Computed values

According to r²SCAN+rVV10, an isolated Cd atom on suspended graphene with a 555-777 reconstructed double vacancy (adsorbed state, relaxed) (remark: the spin state depends on the k-mesh) has a Hirshfeld moment of Cd of 0.00 μB and a net spin moment of 0.0 μB.